## tetragonal Ba2Cd2As2O [I4/mmm]
GGA-PBEsol results
remark: doubtful; without LO-TO splitting
highest zone-center phonon frequency: 321 cm-1

## monoclinic Ga4AlPN3Sb [Cm]
GGA-PBEsol results
formation energy: -0.24 eV/atom

## trigonal Co2AgAl [P3m1], uniaxial strain ∥ [1-100]: +1%
rMS-RPBEl results
density of states within about 0.2 eV of the Fermi level: 0.572 states/eV per atom
mean Fermi velocity: 3.500 10⁵ m/s
spin polarisation near the Fermi level: -41.16 %
largest spin moment on one atom: 1.943 μB

## Ta5NbSi2 [P-4m2]
r²SCAN+D3(BJ)-ATM+SOC results
density of states within about 0.4 eV of the Fermi level: 0.879 states/eV per atom